Computed values

Crystal  Space group  System  Method  Remark  N(E) within ~0.4 eV of EF [states/eV per atom]
hcp Ag  -  point defect Ni_Ag, 1 of 36 replaced  HSE06 hybrid DFT  -  0.268
Sr2Zn3Al5  P-4m2, No. 115  -  r2SCAN meta-GGA  doubtful  0.324
La3Pt2Zn4  C2/m, No. 12  point defect O_i^0, cell size N_atoms = 27  N12  -  0.719
CoAl4  I4/mmm, No. 139  -  HSEsol  -  0.294